First-principles data

r2SCAN+SOC predicts that neutral interstitial nitrogen in Hf4ZrC4N in R3m (40-atom simulation cell) has a density of states within about 0.4 eV of the Fermi energy of 0.136 states/eV per atom.
r²SCAN predicts that a neutral vacancy on the magnesium sublattice in MgY3N in Pm-3m (40-atom simulation cell) has a density of states within about 0.4 eV of the Fermi energy of 0.755 states/eV per atom.
GGA-PBEsol gives the (001) surface of ZrIr in Cmcm (6.5 Å film) a density of states within about 0.2 eV of the Fermi energy of 0.662 states/eV per atom.
rVV10 gives Ba5Ga in P4/mmm a lowest ω_opt(Γ) (< 0 if imaginary) of 24.05 cm⁻¹.
GGA-PBEsol predicts that a neutral vacancy on the iron sublattice in Fe3ZnC in Pm-3m (35-atom simulation cell) has a density of states within about 0.4 eV of the Fermi energy of 0.852 states/eV per atom, a spin polarization around the Fermi energy of -48.87 %, a total magnetic moment per cell of 26.76 Bohr magnetons and a largest local spin magnetic moment μ_spin of 1.513 Bohr magnetons.
r²SCAN predicts that the (11-20) facet of HgZnSSe in R3m (6.0 Å thick film) has an electron affinity (EA) of 4.19 eV.
r²SCAN gives an ultrathin sheet of In8Te5SeS2 (remark: doubtful) an electron affinity (EA) of 4.23 eV.
vdW-DF-cx gives the (10-10) facet of MnCuGa in P-62m (20.1 Å thick film) a calculated bandgap energy of 0.00 eV.
HSE12s predicts that the (010) surface of W4Mo4Cr in Fmmm (9.3 Å film) (remark: doubtful: it includes the strain energy of another functional's geometry) has a surface energy per unit area of 3.65 J m-2.
r²SCAN gives a neutral hydrogen interstitial in Ti2Fe3Sb2 in R3m (28-atom supercell, elemental reference states) (remark: doubtful: the run may have ended in a false, metastable or unconverged electronic or spin state) an E_f of 1.70 eV.
r2SCAN+D3(BJ) gives the (010) surface of In5NP3As in Cm (8.1 Å film) an ionisation energy of 5.45 eV.
LDA gives the (0 1 0) facet of LaO2 in C2/m (10.2 Å thick film) (remark: doubtful: it includes the strain energy of another functional's geometry) a surface energy per unit area of 1.20 J m-2.
r2SCAN+SOC gives the (11-20) facet of Ag3Al in P-6m2 (8.7 Å thick film) a surface energy per unit area of 1.11 J m-2.
r²SCAN predicts that a potassium-for-strontium substitution in SrWO4 in C2/c (sublattice concentration 1/4) has a total magnetic moment per cell of 1 Bohr magnetons and a largest local spin magnetic moment μ_spin of 0.087 Bohr magnetons.
r²SCAN gives a (110) film of ZrAuGa (about 13 Å thick, with Tl for the outermost Ga) a density of states within about 0.2 eV of the Fermi energy of 0.576 states/eV per atom.
HSE12s predicts that PbMn2Cl6 in P-31m has a hole eff. mass (directional harmonic avg.) of 0.890 mₑ and a largest local spin magnetic moment μ_spin of 4.672 Bohr magnetons.
HSE06 predicts that Nb substituting for Mo (site 3 of 4) in TaMo3 in P-1 (1 in 24) (remark: doubtful: it includes the strain energy of another functional's geometry) has a substitution energy of 0.10 eV.
r²SCAN gives the (1 0 1) facet of Mg4HfAg5 in P4/mmm (12.5 Å thick film) a workfunction of 3.84 eV.
LDA gives an ultrathin sheet of Bi2Sb2Se3Te3 in P2/m (1 layer thick) an ionisation energy of 5.55 eV.
PBEsol+D3 predicts that the (10-10) facet of LaAg3Sb2 in P-3m1 (8.0 Å thick film) has a workfunction of 4.08 eV.
HSE06 gives the (1 0 0) facet of LaRhSn2 in Cmcm (11.3 Å thick film) a density of states within about 0.2 eV of the Fermi energy of 0.516 states/eV per atom.
SOGGA gives CuSn2 in Fm-3m a cell volume per atom of 21.4 Å3/atom.
r2SCAN+SOC predicts that a neutral indium-on-phosphorus antisite (next to 1 Al, 1 Ga and 2 In) in InGaAlP3 in Pm (24-atom supercell, elemental reference states) (remark: doubtful) has an E_f of 3.20 eV.
r²SCAN predicts that the (001) surface of TiAl in I41/amd (6.6 Å film) has an average nearest-neighbor distance of 2.717 angstrom, a separation of the film's two opposite outermost atomic planes of 4.302 angstrom and a shortest interatomic distance of 2.716 angstrom.
r2SCAN+D3(BJ) predicts that a sheet of TaMnTe2 in P21/c (1 layer) (remark: doubtful) has a formation energy of -0.25 eV/atom.
r2SCAN+D3(BJ)-ATM predicts that Mo3CP in Cmcm has a density of states within about 0.4 eV of the Fermi energy of 0.650 states/eV per atom.
GGA-PBEsol gives SiO2 in C2/m a G_VRH of 147.5 GPa, a Hill Young's modulus EH of 366.8 GPa, a νH of 0.243, a polycrystalline P-wave velocity of 10.43 km s⁻¹, a S-wave velocity of the polycrystalline material of 6.076 km s⁻¹ and a Debye temperature derived from elastic moduli of 990.2 K. In experiments on SiO2 (alpha-quartz, P3121), the Debye temperature is 572 K (single crystal, 298 K, from elastic constants). In experiments on SiO2 (amorphous), the Poisson's ratio is 0.17. In experiments on SiO2 (amorphous, fused quartz), the longitudinal speed of sound is 5968 m/s. In experiments on SiO2 (amorphous, fused silica), the Young's modulus is 69 GPa (fiber). In experiments on SiO2 (amorphous, vitreous silica), the shear modulus is 31.1 GPa (298 K) and the transverse speed of sound is 3750 m/s, or 3.75 km/s (ultrasonics).
rev-vdW-DF2 gives Sr3Zn3Al in P-1 a density of states within about 0.4 eV of the Fermi energy of 0.718 states/eV per atom.
rev-vdW-DF2 gives the (1 0 0) facet of YTiNbIr2 in I-4m2 (8.6 Å thick film) a workfunction of 4.18 eV.
r2SCAN+rVV10 predicts that a neutral vacancy on the antimony sublattice (site 2 of 3) in Ga7P4Sb3 in Cm (42-atom supercell, elemental reference states) (remark: doubtful: it includes the strain energy of another functional's geometry) has an E_f of 2.59 eV.
HLE16 gives a bismuth-for-cadmium substitution in wurtzite-stannite Cu2CdSiSe4 (sublattice concentration 1/4) a calculated widest band gap in the vicinity of the Fermi level of 0.894 eV and a calculated occupied-unoccupied gap of 0.894 eV.
GGA-PBEsol predicts that a neutral oxygen interstitial in Mg2WRh3 in P4/mmm (24-atom supercell, elemental reference states) has an E_f of -1.95 eV.